Calculated properties

We ran DFT-HSE06 on Ga2SeS in P3m1, no. 156 and found that its calculated smallest direct gap is 2.06 eV.
When CuMgScAsP in P3m1, no. 156 is calculated with DFT-HSE06, the calculated smallest direct gap is 1.51 eV.
When rocksalt AgCl in Fm-3m, no. 225 is calculated with DFT-HSE06, the calculated smallest direct gap is 4.62 eV. Measurements on it find a smallest direct gap of 5.15 eV (single crystal, direct transition at zone centre).
When Ge2Sb2TeSe2S2 in P-3m1, no. 164 is calculated with DFT-HSE06, the calculated smallest direct gap is 1.03 eV and the calculated E_g (with SOC) is 0.89 eV.
We ran DFT-r2SCAN on K2NaCl3 in Cmmm and found that its calculated smallest direct gap is 5.59 eV.
We ran HSE06+D3 on Si2PS3 in P2/m and found that its calculated smallest direct gap is 2.37 eV, its density ρ is 2.39 g/cm3 and its formation energy with respect to competing phases is 87 meV atom⁻¹.
We ran DFT-HSE06 on KBO2 in Pnma and found that its calculated smallest direct gap is 6.00 eV.
When BaSiF6 in R-3m, no. 166 is calculated with DFT-HSE06, the calculated smallest direct gap is 10.30 eV.